Computed values

formula & symmetry & functional & result \\
\hline
NbIr & P2/m & LDA & density of electronic states g(E) within roughly 0.2 eV on either side of the Fermi level 0.990 states/eV per atom \\
ZrNi$_3$Ge$_2$Si$_2$ & Pm & PBEsol & density of electronic states g(E) within roughly 0.2 eV on either side of the Fermi level 0.424 states/eV per atom; VRH shear modulus G 49.29 GPa; E$_{VRH}$ 132.2 GPa; Poisson's ratio (Voigt–Reuss–Hill average) 0.341; longitudinal wave speed c$_L$ in a polycrystal 5.397 km/s; aggregate shear-wave velocity V$_S$ 2.652 km/s \\